DFT results

SnPtS$_{4}$ (space group Imma) was studied in r²SCAN, where its m$_{h}$* (harmonic average over directions) equals 0.688 m₀.

Within r²SCAN+rVV10, silver tetrathiotungstate (space group I$\bar{4}$2m) (+3% uniaxial strain parallel to [100]) is found to have a strain-induced change in total energy of 4.190 meV atom⁻¹ and a uniaxial stress σ (positive in tension) of 1.817 GPa.